Ag2SnGeBr6 (space group R3, #146), -4.5% uniaxial strain along [0001]
functional: TASK
computed band gap: 3.84 eV

Fr2MoOI5 (space group I4mm, #107), -4.5% uniaxial strain along [110], other dimensions held
functional: hybrid DFT (HSE06)
remark: not the ground state
computed band gap: 1.56 eV

Ga4Al2BSb7 (space group R3m)
functional: DFT-LDA
computed band gap: 0.00 eV

B4P2AsSb (space group P3m1, #156)
functional: SCAN
computed band gap: 0.28 eV

BiInSb2S6 (space group R3m, #160)
functional: M08-HX
computed band gap: 3.21 eV

PtSi4C4Sn (space group P3m1, #156), +1.5% biaxial strain in the (11-20) plane, other dimensions held
functional: BLYP
computed band gap: 0.00 eV

half-Heusler ZrRuTe
functional: hybrid DFT (HSE06)
computed band gap: 1.89 eV

PtRh2 (space group P-3m1, #164), on the lattice of PtPd2
functional: r2SCAN+rVV10
computed band gap: 0.00 eV

Mn2CoSn3 (space group Cmmm, #65)
functional: HSEsol
computed band gap: 0.00 eV

ordered In1.5Al0.5Se3 (space group R3, #146), +1.5% biaxial strain in the (0001) plane, other dimensions held
functional: r2SCAN-L
computed band gap: 0.00 eV

CaS2 (space group I4/mcm)
functional: HSE12
computed band gap: 2.52 eV

BSeCl (space group Amm2, #38), +2% uniaxial strain along [010], other dimensions held
functional: HISS
computed band gap: 3.38 eV

BaPbZr2O6 (space group Imm2, #44)
functional: DD-r2SCANH+SOC
computed band gap: 5.14 eV

Sn2PbSiO8 (space group Cmmm, #65), on the lattice of Sn2GeSiO8
functional: hybrid DFT (HSE06)
computed band gap: 3.23 eV

WMoSn (space group I4/mmm, #139), at 3 GPa
functional: hybrid DFT (HSE06)
computed band gap: 0.00 eV

SrMgCu2Ge2 (space group P-3m1)
functional: MS0
computed band gap: 0.00 eV

CaAl2B2O7 (space group R32, #155), at 2 GPa
functional: DFT (r2SCAN)
computed band gap: 5.44 eV

As2Se3 (space group C2/m, #12)
functional: HISS
computed band gap: 1.28 eV
experiment: As2Se3 (amorphous): optical gap 1.76 eV (298 K, Tauc gap)

ordered BeS0.5Se0.5 (space group I-42d, #122), at 4 GPa
functional: HISS
computed band gap: 4.04 eV

CaMnF6 (space group R-3m)
functional: RS-DDH
computed band gap: 6.77 eV

Mn3V2O8 (space group P-1), on the lattice of Zn3V2O8
functional: evGW0@r2SCAN
computed band gap: 2.06 eV

CaNiPdSi2 (space group I-4m2, #119)
functional: hybrid DFT (HSE06)
computed band gap: 0.00 eV

Ca3BeN2O (space group P4/mmm, #123)
functional: DD-r2SCANH
computed band gap: 2.92 eV

Sc3TiAu4 (space group P4/mmm), on the lattice of Sc3TiIr4
functional: DFT (r2SCAN)
computed band gap: 0.00 eV